DFT results

TiBr2 in P63mc by r²SCAN+U+rVV10 → largest on-site spin moment (sphere-integrated) 1.61 Bohr magnetons, energy of the lowest competing magnetic order relative to the lowest altermagnetic order -17 meV per magnetic atom